Computed values

PET-OMat-S (machine-learned potential) run on In₆OsFe (space group Pmn2₁) finished: atomic volume = 22.4 Å^3/atom
optB86b-vdW run on Ga₃Al₃Mn₂ (space group C222) (remark: doubtful: it includes the strain energy of another functional's geometry) finished: E_f = -0.11 eV per atom
r2SCAN+D3(BJ) run on Mo₄S₇Te (space group P3m1), In incorporated on the Mo sublattice (site 4 of 4), sublattice concentration 1/12 finished: cell parameter a = 3.214 Å, c-axis length = 25.48 Å, average distance from the dopant site to its 6 nearest neighbors = 2.823 Å, change in cell volume per atom = 1.592 %
HSE06 run on Sn₉La₂Mg (space group P4/mmm), neutral Mg-on-La antisite, 24-atom simulation cell finished: electronic density of states near the Fermi level (within about 0.4 eV) = 0.409 states/eV per atom
r2SCAN run on Al₃AgTa₂ (space group P6₃/mmc), neutral Ag-on-Ta antisite, 36-atom supercell, referenced to the pure elements finished: defect formation energy = 2.24 eV
r2SCAN run on Sc3Zr (space group P4/mmm), (110) surface, 4.5 Å film finished: surface energy = 1.19 J/m2
rev-vdW-DF2 run on Zn₃Hg₂Se₄Te (space group R3m), (010) surface, d_slab = 8.4 Å finished: electron affinity χ = 4.53 eV
HLE16 run on GaInSSe (space group C2/m), Ge incorporated on the Ga sublattice, sublattice concentration 1/6 (remark: doubtful) finished: theoretical maximum bandgap in the neighbourhood of the Fermi energy = 0.543 eV
r2SCAN run on SnGe₃Si (space group Imm2), neutral Si monovacancy (site 1 of 2), 30-atom supercell, referenced to the pure elements finished: defect formation energy = 3.00 eV
r2SCAN run on RaI₄ (space group P1̄) (remark: doubtful) finished: mh* (harmonic average over directions) = 1.310 mₑ
PBEsol run on MgRuIrGe (space group F-43m), (110) surface, 6.4 Å film finished: surface energy = 1.84 J/m2
SCAN+rVV10 run on Sn₃Si₅ (space group I4̄2m), C incorporated on the Sn sublattice (site 1 of 2), sublattice concentration 1/15 finished: theoretical maximum bandgap in the neighbourhood of the Fermi energy = 0.694 eV, theoretical occupied-unoccupied gap = 0.694 eV
LDA run on Cu₄U₂As₅ (space group I4/mmm), (101) surface, d_slab = 11.7 Å finished: electronic density of states near the Fermi level (within about 0.2 eV) = 1.339 states/eV per atom, spin polarization around the Fermi energy = 81.29 %, largest local spin magnetic moment μ_spin = 1.918 Bohr magnetons
MACE-MPA-0 (machine-learned potential) run on Cu₂Na₂Rb₂SbP (space group Pm) (remark: doubtful) finished: θD^el = 185.5 K
HSEsol run on AlFe₂Zr (space group Immm) finished: theoretical E_gap = 0.00 eV
r2SCAN run on Bi₂Sr₂O₂Se₃ (space group C2/m), P incorporated on the Se sublattice (10-fold site), sublattice concentration 1/9 finished: substitution energy = 2.18 eV